{"compound": "V3W5", "space_group": "Im-3m", "system": "Nb substituting for W (next to 6 V and 2 W), 1 in 20", "method": "PET-OMAD-S (machine-learned potential)", "substitutional energy [eV]": 0.21}
{"compound": "YFe4Ge2", "system": "(100) film, about 7 Å thick", "method": "HSE", "magnetization M [μB/atom]": 1.58}